Calculations on an N atom (bonded to N and O) of intact adsorbed N2O on HfO2(001) (monoclinic, fluorinated, bridging F: 7.6 nm⁻²) (surface coverage 0.95 nm⁻²) with r2SCAN on r2SCAN+rVV10 geometries (remark: one of several forms of this termination; the surface is metastable, as it has a lower form; less sure, as electrons probably drifted into a level that the hole pulls down) yield a final-state Bader charge of N, including the core-hole charge of -0.38 e and a screening electrons gained by the adsorbate with the core hole (Bader count, which overstates charge transfer) of 0.32.

Calculations on an O atom (bonded to 3 In and 1 Zn; to 2 In and 1 Zn without the defect; 2.72 Å from the defect) at an O vacancy (charge +2; the missing O was bonded to 3 In; nearest metals In at 2.3 Å, In at 2.4 Å, In at 2.5 Å, Zn at 3.2 Å and In at 3.4 Å) in amorphous In-Ga-Zn oxide (In:Ga:Zn = 2:1:2) with LAK on r2SCAN geometries (remark: such values missed their lab check; a learned potential made the glass; includes a lasting rearrangement of the glass) yield a ¹⁷O quadrupolar coupling constant C_Q of 2.94 MHz.

With HSE, we obtain for near-interfacial O_i defect in an a-Al2O3/a-SiO2 stack (host a-Al2O3, depth from interface 1: 2.0 Å, bonded neighbors: 3 Al at q = +2, 4 Al at q = -2) (remark: one site in one model; a metastable level; includes a wider rearrangement of the stack; the defect moves or rebonds away from this site; not converged with the cell's size; this method missed its lab check) an energy of the vertical +1 → 0 charge transition level measured from the valence band edge of amorphous Al2O3 of 3.04 eV, a reorganisation energy released in charge state 0 after vertical charge transition from +1 of 1.79 eV, an energy of the vertical 0 → +1 charge transition level measured from the valence band edge of amorphous Al2O3 of -0.12 eV, a reorganisation energy released in charge state +1 after vertical charge transition from 0 of 1.36 eV and a ΔQ (+1/0) of 3.0 amu^½ Å.

With PBEsol (partly with r2SCAN force constants) + T-matrix and Boltzmann transport, we obtain for the La_In defect in InN (uncharged defects, mean over crystal directions) (remark: the same calculation in r2SCAN missed its lab check; the host's gap nearly or wholly closes in this functional) a defect concentration for a 10% reduction in lattice thermal conductivity at 300 K of 9.3e+18 per cm³ and a defect concentration for a 50% reduction in lattice thermal conductivity at 300 K of 1.5e+20 per cm³.

Calculations on an In atom (bonded to 5 O; to 6 O without the defect; 2.59 Å from the defect) at an O vacancy (charge +2; the missing O was bonded to 4 In; nearest metals In at 2.3 Å, In at 2.4 Å, In at 2.5 Å, In at 2.6 Å and Ga at 3.5 Å) in a-In–Ga–Zn–O with cation ratio In:Ga:Zn = 3:1:2 with r²SCAN (remark: such values missed their lab check, which had only other elements; a learned potential made the glass) yield a ¹¹⁵In nuclear quadrupole coupling constant (C_Q) of 214 MHz and a quadrupolar asymmetry of 0.49.

Calculations on a single Sb adatom at a B step (with a triangular microfacet) of Hf(0001) with transition-state theory on RPBE with PBEsol's prefactor (remark: the same calculation in r2SCAN+rVV10 missed its lab check on barriers) yield a hop frequency per pathway along the bottom of the step at 25 °C of 1e+06 s⁻¹, a hop frequency per pathway along the bottom of the step at 100 °C of 1.9e+07 s⁻¹, a hop frequency per pathway along the bottom of the step at 250 °C of 5.2e+08 s⁻¹ and a hop frequency per pathway along the bottom of the step at 400 °C of 3.3e+09 s⁻¹.

Calculations on the aqueous Ge(OH)F2-OSiH3 + HCl reaction (Ge–O cleavage, SiGe oxide cluster model) (3 additional explicit water molecules, 1 M preassociated etchant, associative pathway) with ωB97M-V/SMD//B3LYP-D4 (remark: this method missed its lab check) yield a ΔE_elec of the reactant complex vs. separated reactants of -37.2 kJ mol⁻¹, a ΔE‡_el (separated reactants → TS1, Ge-Cl bond formation) of -34.6 kJ mol⁻¹, an electronic energy of the first intermediate (adduct) relative to the separated reactants of -78.3 kJ mol⁻¹, an electronic energy of transition state 2 with respect to the isolated reactants, Ge-O formation and H transfer of -47.1 kJ mol⁻¹, an electronic energy of the second reaction intermediate (adduct) measured from the reactants at infinite separation of -89.2 kJ mol⁻¹ and an E(TS3) − E(separated reactants) for the step with 2 H transfers of -59.1 kJ mol⁻¹.

With ωB97M-V/SMD//B3LYP-D4 with no outer waters, we obtain for the aqueous [Pd(C2O4)2]²⁻ ion (square planar, singlet, ligand bound by 4 carboxyl O; ligand, in any protonation state: oxalate) a WBI of the Pd–O bond to the ligand's carboxyl group of 0.34.

Calculations on N replacing O, plus added H, near the interface of an amorphous Al2O3 layer on amorphous InGaZnO4 (6.6 Å into the a-InGaZnO4 from interface 2) with HISS (remark: one site in one model; shallow levels aren't counted; the passivant doesn't stay bonded at the defect; includes a wider rearrangement of the stack; a more oxidized form may be more stable; its depth differs with its charge) yield a preferred charge state for a Fermi level at the valence band top of amorphous InGaZnO4 of 6 e and a thermodynamically stable charge state for EF at the a-InGaZnO4 CBM of 0.00 e.

With LDA on r2SCAN+rVV10 geometries, we obtain for a shorted capacitor of polar (Pca21) HfO2 (111) between Ru(0001) electrodes (8 cation planes thick, hcp Ru strained to fit the film, abrupt single-domain model, polarization counted from cubic fluorite) (remark: the same calculation in HSE06 missed its lab check) an n-type SBH (polarization away from the interface) of 1.74 eV, a Schottky barrier for electrons ΦBn (P toward the contact) of 1.95 eV, a hole Schottky barrier height with polarization pointing away from the interface of 2.54 eV and a hole Schottky barrier height with polarization pointing toward the interface of 2.33 eV.

Calculations on the aqueous Ge(OH)3-OSiH3 + HF reaction (Ge–O cleavage, SiGe oxide cluster model) (6 extra explicit H2O, [etchant] = 1 M, associative pathway) with ωB97M-V/C-PCM//B3LYP-D4 (remark: this method missed its lab check) yield a relative Gibbs energy of the pre-reactive complex (25 °C, separated reactants as zero) of 21.1 kJ mol⁻¹, a relative Gibbs energy of TS1 (Ge-F formation, 25 °C, separated reactants taken as zero) of 40.6 kJ mol⁻¹, a Gibbs free energy of the first intermediate (adduct) relative to the separated reactants at 25 °C of 17.4 kJ mol⁻¹, a relative Gibbs energy of TS2 (2 H transfers, 25 °C, separated reactants = 0) of 28.4 kJ mol⁻¹, a Gibbs free energy change from the separated reactants to the second intermediate, an adduct, at 25 °C of 17.7 kJ mol⁻¹ and a G(TS3, Ge-O breaking) − ΣG(isolated reactants) at 25 °C of 29.0 kJ mol⁻¹.

Calculations on an In atom (bonded to 4 O at 2.08 to 2.16 Å and 1 N at 2.19 Å; bonded to the added N; 6.4 Å into the amorphous In3GaZn2O8 from the interface) at an O vacancy with added N (charge +1; 7.0 Å into the amorphous In3GaZn2O8 from the interface) in a stack of amorphous Al2O3 on amorphous In3GaZn2O8 with r2SCAN ΔSCF on HSE06 geometries (remark: atoms' shifts narrowly missed their lab check; one small model of the interface; includes a wider rearrangement of the stack) yield an In 3d core-level shift with respect to the mean binding energy in the interior of a-In3GaZn2O8 without the defect of 0.06 eV.

Calculations on the Si_B–Si_B center in cubic BAs (lowest-energy structure taken separately for each charge) with HSE (remark: not checked against measurements) yield a V_rel (q = 0) of 25.7 Å^3, a min. slope of formation energy vs. (001) biaxial tensile strain across orientational variants of the defect, charge 0 of -394 meV/%, an upper bound over defect orientations of the formation energy change per unit tensile biaxial strain in the (001) plane, defect charge 0 of -279 meV/%, a minimum ∂E_form/∂ε over orientations, uniaxial tension along [110] with lateral relaxation, charge state 0 of -197 meV/% and a strain derivative of the defect formation energy for uniaxial stress along [110] (tensile strain positive), charge state 0, maximum over defect orientations of -77 meV/%.

Calculations on the Be_Ga–As_Ga center in GaAs (charge 0, spin 1/2, about Cs symmetry, nucleus: Be with 4 As at 2.27 to 2.29 Å, part of the defect, 6.31 Å from the atom with the most spin) with r2SCAN on HSE06 geometries yield an isotropic hyperfine coupling constant for ⁹Be of 0.35 MHz, an axial hyperfine constant (A∥ − a_iso)/2 of the ⁹Be nucleus of -0.18 MHz, a ⁹Be nuclear quadrupolar coupling constant CQ of 0.17 MHz and a spin-up minus spin-down electron count in the atom's Voronoi cell of 0.009 electrons.

Calculations on the gas-phase protolysis Al(CH3)2(OH) + H2O → Al(CH3)(OH)2 + CH4 with transition-state theory with Eckart tunneling on CCSD(T)//ωB97X-D3(BJ) (remark: the same calculation in ωB97M-V missed its lab check on rates; overstated, as the saddle lies below the reactants) yield a log₁₀[k∞(100 °C)/(cm³ molec⁻¹ s⁻¹)] of -13.9, a log₁₀[k∞(200 °C)/(cm³ molec⁻¹ s⁻¹)] of -13.8, a log₁₀[k∞(300 °C)/(cm³ molec⁻¹ s⁻¹)] of -13.7 and a log₁₀[k∞(400 °C)/(cm³ molec⁻¹ s⁻¹)] of -13.6.

Calculations on the H3PO4-induced splitting of the Si–N bond in a water-solvated silicon nitride cluster (Si(NH2)2(OH)-NHSiH3) (A-type (associative) path, +1 explicit H2O, 1 M etchant) with ωB97M-V/SMD//B3LYP-D4 (remark: this method missed its lab check; the vibrations don't confirm a saddle) yield a G(TS1) − G(separated reactants) for Si–O bond formation with H transfer at 25 °C of 4.6 kJ mol⁻¹.

Calculations on an extra W atom in hydrogenated amorphous silicon carbonitride (SiCN:H) with 39% H (charge +3, Fermi level at mid-gap, mean over cells' lowest sites) with DD-PBE0 on r2SCAN geometries (remark: not checked against measurements; the glass is a bond-switching model; the glass settled further in some cells; this method may prefer other sites) yield a solution energy (atomic W reference) of 0.57 eV.

With r2SCAN+rVV10, we obtain for a bilayer of GaSe-type GaInS2 (S-In-Ga-S from the bottom) on GaSe in AbbA AccA stacking (site letters run upward, cations lowercase and anions uppercase, layers constrained to equal in-plane lattice constants) (remark: not checked against measurements) an E_rel vs. AbbA BaaB stacking of 68.25 meV per unit cell, an interlayer distance between facing atomic planes of 3.837 Å and a change in electrostatic potential from the bottom vacuum to the top vacuum of 340.6 mV.

With PBEsol on rescaled r2SCAN geometries, we obtain for an added boron atom in amorphous Ta36Si14N50 (in one cell, at the highest saddle of the easiest endless path, with nearby atoms N 1.87, Si 1.96, Ta 2.07, Ta 2.11, Ta 2.19 Å away, without zero-point energy) (remark: not checked against measurements; for H in metallic glasses such barriers are mostly above the measured ones; a learned potential made the glass) an Ea for permeation per atom, referenced to α-rhombohedral B of 1.86 eV and a diffusion activation energy of 1.97 eV.

Calculations on the reaction Sn-O + CH3OH → Sn-OCH3 + H-O of one molecule with one Sn-O bond in SnO2 (amorphous) (initial structure without the molecule, one site selected for a low TS, d(Sn–O) = 1.93 Å, ∠Sn–O–Sn = 141°, neighbors: 5 O (attacked Sn), 2 Sn (leaving O)) with r2SCAN+rVV10 (remark: a learned potential made the glass) yield a q_Bader(attacked Sn) of 2.50 e and a leaving O Bader charge of -1.24 e.

With DD-PBE0 on HSE06 geometries, we obtain for the Hf_Al–Hf_Al center in θ-Al2O3 (charge +1, spin 1/2, on the Al site with 6 O at a mean 1.93 Å and the Al site with 6 O at a mean 1.93 Å, about Cs symmetry, nucleus: Al with 6 O at 1.83 to 2.05 Å, 3.15 Å from the atom with the most spin) a quadrupole coupling constant CQ(²⁷Al) of 5.29 MHz and a spin-up minus spin-down electron count in the atom's Voronoi cell of 0.002 electrons.

Calculations on an interfacial As dangling bond (two Ga and one As back-bond) in Al2O3 on As-terminated GaAs(001) (1.6 Å into the GaAs from interface 2, the lower As-terminated (001) face of GaAs against Al2O3, total charge 0, reaction: among the atoms of As-H + HF, a step that breaks As-H, As-H, Ga-As and Al-F and forms As-As, As-H, Ga-H, Al-F, O-Al and Al-F) with r2SCAN+rVV10 (remark: one path at one site in one model; an end point may not be fully relaxed; the path dips below its start; not checked against measurements) yield an energy of reaction (final minus initial state) of 0.49 eV.

Calculations on the aqueous cleavage of the Si-N bond of Si(NH2)2(OH)-NHSiH3 (a cluster model of silicon nitride) by acid hydrolysis with H3O⁺ (2 further explicit waters, etchant at 1 mol/L, associative path) with ωB97M-V/C-PCM//B3LYP-D4 (remark: this method missed its lab check) yield a ΔG(TS4) vs. separated reactants (2 H transfers, 25 °C) of -22.2 kJ mol⁻¹, a relative Gibbs energy of intermediate 4 (adduct, 25 °C, separated reactants taken as zero) of -90.4 kJ mol⁻¹, a free-energy difference at 25 °C (fifth transition state, with Si–N cleavage, minus separated reactants) of -76.6 kJ mol⁻¹ and a Gibbs free energy of the product complex relative to the separated reactants at 25 °C of -129.8 kJ mol⁻¹.

Calculations on the first transition state in the aqueous cleavage of the Cd-Te bond of Cd(OH)(H2O)2-TeH (a cluster model of CdTe) by HCl (3 further explicit waters, etchant at 1 mol/L, its parts already together, a path on which the metal first binds the new group; at this point: Cd-Cl forms) with B3LYP-D4/C-PCM yield a distance between the central Cd and the leaving Te of 2.782 Å, an imaginary frequency (absolute value) of 68 1/cm, a d(Cd–Cl) of the forming bond of 3.013 Å and an angle of the bond being formed to the leaving-group bond of 165 degrees.

Calculations on perovskite BaZrO3 with 2 Y for Ba and 1 Ba vacancy in 8 formula units (lowest arrangement found, stress-free, space group Pmm2, pseudocubic axes a ≤ b ≤ c) with GGA-PBEsol (remark: the same calculation in PBEsol on the r2SCAN+rVV10 structure missed its lab check) yield an ε∞ along a of 4.77, an ion-clamped dielectric constant along b of 4.88 and an electronic (ion-clamped) permittivity along c of 4.86.

Calculations on Pr-doped polar orthorhombic Hf0.5Zr0.5O2 (Pca2₁) with Pr on 12.5% of cation sites and charge-compensating vacancies on 3.12% of O sites (fully relaxed Hf14Zr14Pr4O62 supercell, one special quasi-random structure) with r2SCAN+rVV10 yield a Z*(Pr), mean of 4.16 e, a Z*(Hf), mean of 5.18 e, a Z*(Zr), mean of 5.28 e and a Z*(O), mean of -2.63 e.

Calculations on the band of the rock of CH3 bonded to N (mixed with the antisymmetric deformation of CH3 bonded to N; the highest in wavenumber of 4 such; one mode per cell) at the reacting site after the step SiMe3(NMe2) → SiMe3* + NMe2* on bare low-quartz SiO2(0001) closed by Si-O-Si bridges (1.4 nm² surface cell) with GGA-PBEsol (remark: such values missed their lab check in r2SCAN+rVV10; the product may have lower forms) yield a harmonic vibrational frequency of 1264 1/cm.

Calculations on the reaction Ge-Ge + NH3 → Ge-NH2 + H-Ge of one molecule with one Ge-Ge bond in amorphous GeSe (at one 2.6 Å bond picked as typical, with the attacked Ge bonded to 3 Se and 1 Ge, and the leaving Ge to 2 Se and 1 Ge at angles of 94° and 103° to the bond) with PBE0-D3(BJ) on r2SCAN+rVV10 geometries (remark: not checked against measurements; a learned potential made the glass; other bonds change too) yield an E(pre-reaction complex) − E(empty glass) − E(free molecule) of 0.38 eV.

Calculations on intact adsorbed SO2 on pristine TiN(100) (surface coverage 0.86 nm⁻²) with r2SCAN on r2SCAN+rVV10 geometries yield a work function after adsorption of 3.68 eV.

With optB88-vdW//rev-vdW-DF2, we obtain for the reaction Rh(acac)* → Rh* + acac* on Rh(100) (acac: acetylacetonate) (remark: this method puts whole depositions too far uphill) a reaction energy with each species adsorbed separately of 0.07 eV.

With r2SCAN+rVV10, we obtain for polar Pca2₁ Hf0.5Zr0.5O2 with cation-site La and anion-site F fractions of 3.12% and 1.56% respectively (0 GPa, one Zr16Hf15LaO63F quasirandom supercell, lowest of the unconstrained ferroelectric switching paths found, 32 formula units) (remark: not checked against measurements) a ΔEsw (switching barrier) of 51.0 meV per formula unit.

With harmonic transition-state theory on optB88-vdW//rev-vdW-DF2, we obtain for the reaction Cu(P(CH3)3)(Cp)* → Cu(cyclo[CCHCHCHCH])(P(CH3)3)* + H* on Al-terminated θ-CuAl2(001) precovered with 16.4 H per nm² (1.83 nm² cell) (remark: the same calculation in rev-vdW-DF2 missed its lab check on clean surfaces' barriers; the surface itself rearranges; the layer rearranges into a higher form than its reference, and a lower one may exist; may include a further rebuilding of the surface; may be too fast, as any rise to the separated fragments isn't counted) a log10 of the forward rate constant in s⁻¹ at 200 °C of -1.8, a log10 of the forward rate constant in s⁻¹ at 300 °C of 0.9, a log10 of the forward rate constant in s⁻¹ at 400 °C of 2.9 and a log10 of the reactive sticking coefficient at 300 °C, neglecting site blocking by the layer of -10.4.